RbAs in P212121 by r2SCAN → κph,a (300 K, r2SCAN BTE) 0.76 W/m·K, κ_lat,b (300 K, BTE, r2SCAN) 0.39 W/m·K, c-axis phonon thermal conductivity κph at T = 300 K (Boltzmann transport equation, r²SCAN meta-GGA) 0.41 W/m·K, MFP below which phonons contribute 50% of κ_lat at 300 K (r²SCAN, BTE) 7.0 nm, isotopically pure average lattice thermal conductivity at 300 K (r2SCAN, BTE) 0.52 W/m·K, four-phonon contribution to the total scattering rate of heat-carrying phonons at 300 K (BTE, r2SCAN) 10.2 %
La2W2O9 in P-1 by r2SCAN → κph,a (300 K, r2SCAN BTE) 1.98 W/m·K, κ_lat,b (300 K, BTE, r2SCAN) 1.51 W/m·K, c-axis phonon thermal conductivity κph at T = 300 K (Boltzmann transport equation, r²SCAN meta-GGA) 1.80 W/m·K, MFP below which phonons contribute 50% of κ_lat at 300 K (r²SCAN, BTE) 10.2 nm, isotopically pure average lattice thermal conductivity at 300 K (r2SCAN, BTE) 1.80 W/m·K, four-phonon contribution to the total scattering rate of heat-carrying phonons at 300 K (BTE, r2SCAN) 8.0 %
trigonal BaMnTeO6 in P312, No. 149 by r2SCAN (remark: without scattering by spins) → κph,a (300 K, r2SCAN BTE) 9.79 W/m·K, κ_lat,b (300 K, BTE, r2SCAN) 9.79 W/m·K, c-axis phonon thermal conductivity κph at T = 300 K (Boltzmann transport equation, r²SCAN meta-GGA) 4.84 W/m·K, isotopically pure average lattice thermal conductivity at 300 K (r2SCAN, BTE) 8.23 W/m·K, maximum directional lattice thermal conductivity at 300 K from the Boltzmann transport equation with r2SCAN 9.79 W/m·K
monoclinic ordered CuInSe1.5S0.5 in C2, No. 5 by r²SCAN+rVV10 → κph,a (300 K, r2SCAN BTE) 7.34 W/m·K, κ_lat,b (300 K, BTE, r2SCAN) 6.78 W/m·K, c-axis phonon thermal conductivity κph at T = 300 K (Boltzmann transport equation, r²SCAN meta-GGA) 6.94 W/m·K, MFP below which phonons contribute 50% of κ_lat at 300 K (r²SCAN, BTE) 245.7 nm, isotopically pure average lattice thermal conductivity at 300 K (r2SCAN, BTE) 7.05 W/m·K, four-phonon contribution to the total scattering rate of heat-carrying phonons at 300 K (BTE, r2SCAN) 18.7 %
monoclinic CdZn2Se3 in Cc, No. 9 by r²SCAN+rVV10 → κph,a (300 K, r2SCAN BTE) 6.21 W/m·K, κ_lat,b (300 K, BTE, r2SCAN) 5.48 W/m·K, c-axis phonon thermal conductivity κph at T = 300 K (Boltzmann transport equation, r²SCAN meta-GGA) 5.90 W/m·K, MFP below which phonons contribute 50% of κ_lat at 300 K (r²SCAN, BTE) 143.9 nm, isotopically pure average lattice thermal conductivity at 300 K (r2SCAN, BTE) 5.92 W/m·K, four-phonon contribution to the total scattering rate of heat-carrying phonons at 300 K (BTE, r2SCAN) 15.9 %
TiSn2O4 in P42/mbc by r2SCAN → κph,a (300 K, r2SCAN BTE) 2.04 W/m·K, κ_lat,b (300 K, BTE, r2SCAN) 2.04 W/m·K, c-axis phonon thermal conductivity κph at T = 300 K (Boltzmann transport equation, r²SCAN meta-GGA) 5.64 W/m·K, MFP below which phonons contribute 50% of κ_lat at 300 K (r²SCAN, BTE) 21.5 nm, isotopically pure average lattice thermal conductivity at 300 K (r2SCAN, BTE) 3.27 W/m·K, four-phonon contribution to the total scattering rate of heat-carrying phonons at 300 K (BTE, r2SCAN) 15.3 %
α-quartz-type gallium arsenate by r2SCAN → κph,a (300 K, r2SCAN BTE) 3.32 W/m·K, κ_lat,b (300 K, BTE, r2SCAN) 3.32 W/m·K, c-axis phonon thermal conductivity κph at T = 300 K (Boltzmann transport equation, r²SCAN meta-GGA) 5.96 W/m·K, MFP below which phonons contribute 50% of κ_lat at 300 K (r²SCAN, BTE) 35.7 nm, isotopically pure average lattice thermal conductivity at 300 K (r2SCAN, BTE) 4.21 W/m·K, four-phonon contribution to the total scattering rate of heat-carrying phonons at 300 K (BTE, r2SCAN) 26.9 %
monoclinic strontium orthosilicate by r2SCAN → κph,a (300 K, r2SCAN BTE) 1.63 W/m·K, κ_lat,b (300 K, BTE, r2SCAN) 2.35 W/m·K, c-axis phonon thermal conductivity κph at T = 300 K (Boltzmann transport equation, r²SCAN meta-GGA) 1.61 W/m·K, MFP below which phonons contribute 50% of κ_lat at 300 K (r²SCAN, BTE) 16.2 nm, isotopically pure average lattice thermal conductivity at 300 K (r2SCAN, BTE) 1.85 W/m·K, four-phonon contribution to the total scattering rate of heat-carrying phonons at 300 K (BTE, r2SCAN) 12.0 %